HSE06 gives the (010) surface of CrIrNi (P21/m) (6.2 Å film) (remark: doubtful: it includes the strain energy of another functional's geometry) a surface formation energy of 2.6 J m-2.

EAM (force field) predicts that the (11-20) surface of TiNiAl2 (P3m1) (5.6 Å film) has a surface formation energy of 1.3 J m-2.

r2SCAN gives the (0001) face of Pd₃AuSn₂Sb₆ (R3̄, rhombohedral) (d_slab = 7.5 Å) a surface formation energy of 0.9 J m-2.

r2SCAN gives the (100) face of LaIrSn₃ (I4mm, tetragonal) (d_slab = 4.8 Å) a surface formation energy of 0.8 J m-2.

HSE06 predicts that the (112̄0) face of LaNiCu₂ (R3m, rhombohedral) (d_slab = 8.2 Å) (remark: doubtful: it includes the strain energy of another functional's geometry) has a surface formation energy of 1.2 J m-2.

HSE06 gives the (311) face of L12 MgPt₃ (d_slab = 10.6 Å) (remark: doubtful: it includes the strain energy of another functional's geometry) a surface formation energy of 1.9 J m-2.

rMS-RPBEl gives the (112̄0) face of CsCeS₂ (R3̄m, rhombohedral) (d_slab = 4.2 Å) (remark: doubtful: it includes the strain energy of another functional's geometry) a surface formation energy of 0.3 J m-2.

HSEsol gives the (101) surface of CuSn4 (P4/nbm) (6.4 Å film) (remark: doubtful: it includes the strain energy of another functional's geometry) a surface formation energy of 0.5 J m-2.

HSE06 gives the (110) face of Zr₄CoGa (P4/mcc, tetragonal) (d_slab = 9.2 Å) (remark: doubtful: it includes the strain energy of another functional's geometry) a surface formation energy of 1.7 J m-2.

SevenNet-l3i5 (machine-learned potential) gives the (100) face of SrIr₂In₂ (I4/mmm, tetragonal) (d_slab = 4.5 Å) a surface formation energy of 0.7 J m-2.

r2SCAN predicts that the (101̄0) face of ZrCoC (P6̄2m, hexagonal) (d_slab = 15.4 Å) has a surface formation energy of 2.3 J m-2.

r²SCAN+rVV10 gives the (112̄0) face of Be₆NiZn (R3̄m, rhombohedral) (d_slab = 7.3 Å) a surface formation energy of 2.0 J m-2.

r²SCAN+rVV10 gives the (110) face of K₂MnHgCl₆ (P1̄, triclinic) (d_slab = 14.4 Å) (remark: not the ground state; doubtful: it includes the strain energy of another functional's geometry) a surface formation energy of 0.2 J m-2.

r2SCAN gives the (101̄1) face of Co₂Sb₃ (R3̄c, rhombohedral) (d_slab = 7.9 Å) a surface formation energy of 1.2 J m-2.

PBEsol predicts that the (001) face of OsGa₂ (Fddd, orthorhombic) (d_slab = 8.7 Å) has a surface formation energy of 2.0 J m-2.

AM05 predicts that the (010) face of Mo₆Ag (Fmmm, orthorhombic) (d_slab = 10.9 Å) (remark: doubtful: it includes the strain energy of another functional's geometry) has a surface formation energy of 2.8 J m-2.

r2SCAN gives the (001) face of Zr₄Al (I4/m, tetragonal) (d_slab = 4.2 Å) a surface formation energy of 1.5 J m-2.

PBEsol predicts that the (100) surface of Li4OBr2 (I4/mmm) (5.8 Å film) has a surface formation energy of 0.4 J m-2.

PBEsol predicts that the (001) face of Pd₂Ni (I4/mmm, tetragonal) (d_slab = 10.9 Å) has a surface formation energy of 1.8 J m-2.

PBEsol gives the (001) surface of Co8Ga (I4/mmm) (3.5 Å film) a surface formation energy of 2.7 J m-2.

SevenNet-l3i5 (machine-learned potential) gives the (010) face of Cd₂HgSSe₂ (Cmc2₁, orthorhombic) (d_slab = 11.0 Å) a surface formation energy of 0.2 J m-2.

PBEsol predicts that the (101̄0) face of gamma-manganese selenide (d_slab = 7.2 Å) (remark: not the ground state) has a surface formation energy of 0.4 J m-2.

r2SCAN predicts that the (110) face of HfTaMn₂ (P4/mmm, tetragonal) (d_slab = 6.5 Å) (remark: doubtful: it includes the strain energy of another functional's geometry) has a surface formation energy of 2.3 J m-2.

PBEsol predicts that the (101) surface of Zr4NiGa (P4/mcc) (8.2 Å film) has a surface formation energy of 1.8 J m-2.